Calculated properties

Compound	Symmetry	Method	Result
orthorhombic Mg2Pd3Ag	Cmmm, orthorhombic	r2SCAN meta-GGA	interband contribution to ε2 at 0.5 eV 36; interband contribution to ε2 at 0.75 eV 21; interband contribution to ε2 at 1 eV 18; interband contribution to ε2 at 1.25 eV 18; interband contribution to ε2 at 1.5 eV 17; interband contribution to ε2 at 2 eV 13
Ti2Pd2Cu3	C2/m	r2SCAN meta-GGA	interband contribution to ε2 at 0.5 eV 40; interband contribution to ε2 at 0.75 eV 30; interband contribution to ε2 at 1 eV 26; interband contribution to ε2 at 1.25 eV 25; interband contribution to ε2 at 1.5 eV 24; interband contribution to ε2 at 2 eV 21
trigonal PtCu2Zn6	P-3m1, trigonal	r2SCAN meta-GGA	interband contribution to ε2 at 0.5 eV 42; interband contribution to ε2 at 0.75 eV 39; interband contribution to ε2 at 1 eV 43; interband contribution to ε2 at 1.25 eV 34; interband contribution to ε2 at 1.5 eV 25; interband contribution to ε2 at 2 eV 15
trigonal Sr9Sb3N2	P-3m1, trigonal	r²SCAN+rVV10	interband contribution to ε2 at 3 eV 8.8; interband contribution to ε2 at 5 eV 5.6
tetragonal Y2NbRh5Zn2	P4/mbm, tetragonal	r2SCAN meta-GGA	interband contribution to ε2 at 0.5 eV 73; interband contribution to ε2 at 0.75 eV 46; interband contribution to ε2 at 1 eV 47; interband contribution to ε2 at 1.25 eV 38; interband contribution to ε2 at 1.5 eV 29; interband contribution to ε2 at 2 eV 20
Ca6In5Sn	Cmmm	r2SCAN meta-GGA	interband contribution to ε2 at 3 eV 8.8; interband contribution to ε2 at 5 eV 5.3
hexagonal Hf3Ir2Au3	P-62m, hexagonal	r2SCAN meta-GGA	interband contribution to ε2 at 3 eV 14; interband contribution to ε2 at 5 eV 10
orthorhombic Nb2V3Mo3	Immm, orthorhombic	r2SCAN meta-GGA	interband contribution to ε2 at 3 eV 21; interband contribution to ε2 at 5 eV 16
tetragonal YSc5Zn4	P4/mmm, tetragonal	r2SCAN meta-GGA	interband contribution to ε2 at 3 eV 10; interband contribution to ε2 at 5 eV 6.1
orthorhombic Sr2Au3As	Fmmm, orthorhombic	r2SCAN meta-GGA	interband contribution to ε2 at 0.5 eV 12; interband contribution to ε2 at 0.75 eV 19; interband contribution to ε2 at 1 eV 22; interband contribution to ε2 at 1.25 eV 21; interband contribution to ε2 at 1.5 eV 18; interband contribution to ε2 at 2 eV 14
cubic PtIn7GeO8	F-43m, cubic	r2SCAN meta-GGA	interband contribution to ε2 at 3 eV 9.3; interband contribution to ε2 at 5 eV 4.2
rhombohedral Y4Pt2Ag	R-3m, rhombohedral	r2SCAN meta-GGA	interband contribution to ε2 at 0.5 eV 84; interband contribution to ε2 at 0.75 eV 43; interband contribution to ε2 at 1 eV 29; interband contribution to ε2 at 1.25 eV 19; interband contribution to ε2 at 1.5 eV 14; interband contribution to ε2 at 2 eV 6.7